Computed values

| Compound | Symmetry | System | Method | Result |
|---|---|---|---|---|
| InGa₂AlAs₄ | Amm2, No. 38 | -2% uniaxial deformation along [100] | DFT (r2SCAN) | ΔE vs. the undeformed cell 3.342 meV atom⁻¹; σ_uniaxial (tensile > 0) -2.240 GPa |
| Cu₂CdSnSe₃Te | Cm, No. 8 | -0.5% isotropic strain within the (010) plane | PET-OMAD-S+D3(BJ) (machine-learned potential) | ΔE vs. the undeformed cell 0.347 meV atom⁻¹; avg. in-plane stress (+ = tension) -0.466 GPa |